Mo(110), with half a layer of O in threefold hollows (2×1), C atom (bonded to H and 2 C, and to Mo of the surface) of intact adsorbed (benzene)(1,3-cyclohexadiene)ruthenium, coverage 0.89 per nm² by PBEsol ΔSCF on r2SCAN+rVV10 geometries (remark: its lab check passed, but had no case like this; partly dissociated, with a bond stretched by over 18%; at best metastable, as a reacted form is lower) => binding energy Eb of the carbon 1s level with respect to the Fermi energy after calibration to one experimental line 284.08 eV
gaseous 2,4-dimethyl-1,3-pentadiene (Hdmpd), C atom (bonded to 3 C; the lower in binding energy of 2 such), isolated molecular species by PBEsol ΔSCF on r2SCAN+rVV10 geometries => C 1s core-electron binding energy (CEBE) relative to vacuum after calibration to a single measured line 290.36 eV, EB(C 1s) − EB(C 1s of C bonded to 4 H in gas-phase CH4) -0.48 eV
amorphous Al2O3 bearing 7.2 OH groups per square nanometer, C atom (bonded to 2 O and C) of intact adsorbed acetic acid, θ = 0.90 nm⁻² by r2SCAN ΔSCF on r2SCAN+rVV10 geometries (remark: one small patch, and a learned potential made the glass; the surface is metastable, as it has a lower form; less sure, as electrons probably drifted into a level that the hole pulls down) => EB(C 1s) (adsorbate-free surface E_vac = 0, calibrated to one experimental line) 295.17 eV
amorphous SiO2 bearing 4.1 OH groups per square nanometer, C atom (in C2H5; bonded to 3 H and C) of reacted AlEt3 (split into C4H10Al (on O) and C2H5 (on Si)), θ = 0.69 nm⁻² by PBEsol ΔSCF on r2SCAN+rVV10 geometries (remark: its lab check passed, but had no case like this; one small patch, and a learned potential made the glass; the surface is metastable, as it has a lower form; other products may be lower) => EB(C 1s) (adsorbate-free surface E_vac = 0, calibrated to one experimental line) 289.72 eV
amorphous HfO2 with 6.7 OH per nm², C atom (bonded to H and 2 N) of intact adsorbed imidazole, coverage 0.84 per nm² by r2SCAN ΔSCF on r2SCAN+rVV10 geometries (remark: its lab check passed, but had no case like this; one small patch, and a learned potential made the glass) => EB(C 1s) (adsorbate-free surface E_vac = 0, calibrated to one experimental line) 291.18 eV
Si(100)-(2×1) with two H atoms per dimer, one at each end, C atom (in C3H6O2; bonded to 2 O and C, and to Si of the surface) of reacted EtCOOH (inserted into a surface Si-Si bond), θ = 0.85 nm⁻² by PBEsol ΔSCF on r2SCAN+rVV10 geometries (remark: other products may be lower) => EB(C 1s) (adsorbate-free surface E_vac = 0, calibrated to one experimental line) 291.86 eV
uncovered (111) face of rhodium, C atom (bonded to 3 H and C; one of 2 alike) of intact adsorbed iPrOH, θ = 1.01 nm⁻² by r2SCAN ΔSCF on r2SCAN+rVV10 geometries => binding energy Eb of the carbon 1s level with respect to the Fermi energy after calibration to one experimental line 284.55 eV
uncovered (110) face of tungsten, C atom (in C2H5Al; bonded to 3 H and C) of reacted AlEt3 (split into C2H5Al (on W) and 2 × C2H5 (on W)), θ = 0.88 nm⁻² by r2SCAN ΔSCF on r2SCAN+rVV10 geometries (remark: its lab check passed, but had no case like this; other products may be lower; the hole is probably overscreened in this small cell; a charge-transfer final state, so the main line may lie higher) => binding energy Eb of the carbon 1s level with respect to the Fermi energy after calibration to one experimental line 285.06 eV
Ru(0001)-(2×2) with 0.25 ML of O in hcp sites, C atom (in C2H6Al; bonded to 3 H and Al, and to Ru of the surface) of reacted AlMe3 (split into C2H6Al (on O and Ru) and CH3 (on Ru)), θ = 0.99 nm⁻² by RPBE ΔSCF on r2SCAN+rVV10 geometries (remark: its lab check passed, but had no case like this; other products may be lower) => binding energy Eb of the carbon 1s level with respect to the Fermi energy after calibration to one experimental line 283.40 eV
gaseous trimethyl(methylcyclopentadienyl)platinum (Pt(MeCp)Me3), C atom (bonded to H, 2 C and Pt; C-C 1.41 to 1.43 Å, C-Pt 2.33 Å; one of 2 alike), isolated molecular species by RPBE ΔSCF on r2SCAN+rVV10 geometries (remark: its lab check passed, but lacked some of these elements) => C 1s core-electron binding energy (CEBE) relative to vacuum after calibration to a single measured line 290.13 eV, EB(C 1s) − EB(C 1s of C bonded to 4 H in gas-phase CH4) -0.71 eV
gaseous isocyanic acid (HNCO), C atom (bonded to O and N), isolated molecular species by PBEsol ΔSCF on r2SCAN+rVV10 geometries => C 1s core-electron binding energy (CEBE) relative to vacuum after calibration to a single measured line 295.66 eV, EB(C 1s) − EB(C 1s of C bonded to 4 H in gas-phase CH4) 4.82 eV
bare (110) face of NiAl, C atom (in CF2; bonded to 2 F, and to Ni of the surface) of reacted CF3 (split into CF2 (on Ni) and F (on Al)), θ = 1.08 nm⁻² by PBEsol ΔSCF on r2SCAN+rVV10 geometries (remark: its lab check passed, but had no case like this; other products may be lower) => binding energy Eb of the carbon 1s level with respect to the Fermi energy after calibration to one experimental line 287.36 eV
bare TiSi2 (001) substrate (C54 phase), C atom (bonded to O and 2 C) of intact adsorbed acetylacetone (enol), θ = 0.64 nm⁻² by r2SCAN ΔSCF on r2SCAN+rVV10 geometries (remark: its lab check passed, but had no case like this; the thin slab distorts; the surface is metastable, as it has a lower form) => binding energy Eb of the carbon 1s level with respect to the Fermi energy after calibration to one experimental line 286.22 eV
β-Si3N4 (0001) with surface densities of 6.0 nm⁻² for NH2 and 6.0 nm⁻² for NH, C atom (in C9H17N2Zr; bonded to 3 H and N; one of 4 alike) of the adsorbed product of the step N-H* + ZrCp(NMe2)3 → N-Zr(C5H5)(NMe2)2* + HNMe2, θ = 0.67 nm⁻² by r2SCAN ΔSCF on r2SCAN+rVV10 geometries (remark: its lab check passed, but had no case like this; the product may have lower forms) => EB(C 1s) (adsorbate-free surface E_vac = 0, calibrated to one experimental line) 289.76 eV
uncovered (111) face of platinum, C atom (in C9H9O3Ru; bonded to 2 H and C, and to Pt of the surface) of the adsorbed product of the step Ru(dmbd)(CO)3 → C9H9O3Ru* + H* (Ru(dmbd)(CO)3 dissociates at a C-H bond of one of the diene's methyls; dmbd = 2,3-dimethylbutadiene), θ = 0.94 nm⁻² by r2SCAN ΔSCF on r2SCAN+rVV10 geometries (remark: its lab check passed, but had no case like this; the program warned about the relaxation's electronic state; the product may have lower forms) => binding energy Eb of the carbon 1s level with respect to the Fermi energy after calibration to one experimental line 283.61 eV
gaseous (allyl)(cyclopentadienyl)palladium (PdCp(allyl)), C atom (bonded to H, 2 C and Pd; C-C 1.40 to 1.44 Å, C-Pd 2.41 Å; one of 5 alike), isolated molecular species by HSE06 ΔSCF on r2SCAN+rVV10 geometries (remark: its lab check passed, but lacked some of these elements) => C 1s core-electron binding energy (CEBE) relative to vacuum after calibration to a single measured line 289.71 eV, EB(C 1s) − EB(C 1s of C bonded to 4 H in gas-phase CH4) -1.13 eV
gaseous 1,3-butadiene, C atom (bonded to 2 H and C; one of 2 alike), isolated molecular species by PBEsol ΔSCF on r2SCAN+rVV10 geometries => C 1s core-electron binding energy (CEBE) relative to vacuum after calibration to a single measured line 290.19 eV, EB(C 1s) − EB(C 1s of C bonded to 4 H in gas-phase CH4) -0.65 eV
gaseous ethylbenzene (PhEt), C atom (bonded to 3 C), isolated molecular species by r2SCAN ΔSCF on r2SCAN+rVV10 geometries => C 1s core-electron binding energy (CEBE) relative to vacuum after calibration to a single measured line 290.20 eV, EB(C 1s) − EB(C 1s of C bonded to 4 H in gas-phase CH4) -0.64 eV, initial-state contribution to the C 1s core-level shift relative to C bonded to 4 H in gas-phase CH4 0.85 eV, electronic relaxation part of the carbon 1s XPS shift, referenced to C attached to 4 H in CH4 vapour -1.49 eV
bare (110) face of RuAl, C atom (in C2H6N; bonded to 3 H and N) of reacted Sn(NMe2)4 (split into C6H18N3Sn (on Al and Ru) and C2H6N (on Al and Ru)), θ = 1.00 nm⁻² by PBEsol ΔSCF on r2SCAN+rVV10 geometries (remark: its lab check passed, but had no case like this; other products may be lower) => binding energy Eb of the carbon 1s level with respect to the Fermi energy after calibration to one experimental line 285.09 eV
gaseous iodoethane (EtI), C atom (bonded to 2 H, C and I), isolated molecular species by PBEsol ΔSCF on r2SCAN+rVV10 geometries => C 1s core-electron binding energy (CEBE) relative to vacuum after calibration to a single measured line 291.66 eV, EB(C 1s) − EB(C 1s of C bonded to 4 H in gas-phase CH4) 0.82 eV
adsorbate-free CoSi2(111) cut to expose an intact Si-Co-Si sandwich layer, C atom (in C2H5Zn; bonded to 3 H and C) of reacted ZnEt2 (split into C2H5Zn (on Co and Si) and C2H5 (on Si)), θ = 0.91 nm⁻² by r2SCAN ΔSCF on r2SCAN+rVV10 geometries (remark: its lab check passed, but had no case like this; other products may be lower) => binding energy Eb of the carbon 1s level with respect to the Fermi energy after calibration to one experimental line 283.69 eV
gaseous dichlorobis(cyclopentadienyl)titanium (TiCp2Cl2), C atom (bonded to H, 2 C and Ti; one of 10 alike), isolated molecular species by RPBE ΔSCF on r2SCAN+rVV10 geometries => C 1s core-electron binding energy (CEBE) relative to vacuum after calibration to a single measured line 290.41 eV, EB(C 1s) − EB(C 1s of C bonded to 4 H in gas-phase CH4) -0.43 eV
Ir(111) slab with a p(2×2) array of O adatoms in threefold fcc positions (¼ monolayer), C atom (in C5H5Ru; bonded to H, 2 C and Ru; one of 5 alike) of the adsorbed product of the step RuCp2 → Ru(C5H5)* + C5H5*, θ = 0.98 nm⁻² by r2SCAN ΔSCF on r2SCAN+rVV10 geometries (remark: its lab check passed, but had no case like this; the product may have lower forms) => binding energy Eb of the carbon 1s level with respect to the Fermi energy after calibration to one experimental line 284.40 eV
Si0.5Ge0.5(100) passivated with OH on the Si end and H on the Ge end of every dimer, switching sides from one dimer to the next in the row, C atom (in C2H6In; bonded to 3 H and In; one of 2 alike) of reacted InMe3 (split into C2H6In (on Ge and O) and CH3 (on Si)), θ = 0.82 nm⁻² by r2SCAN ΔSCF on r2SCAN+rVV10 geometries (remark: its lab check passed, but had no case like this; one random arrangement of the alloy; other products may be lower) => EB(C 1s) (adsorbate-free surface E_vac = 0, calibrated to one experimental line) 287.93 eV
gaseous diethoxy(methyl)silane (SiHMe(OEt)2), C atom (bonded to 2 H, O and C; one of 2 alike), isolated molecule by PBEsol ΔSCF on r2SCAN+rVV10 geometries => C 1s core-electron binding energy (CEBE) relative to vacuum after calibration to a single measured line 292.13 eV, EB(C 1s) − EB(C 1s of C bonded to 4 H in gas-phase CH4) 1.29 eV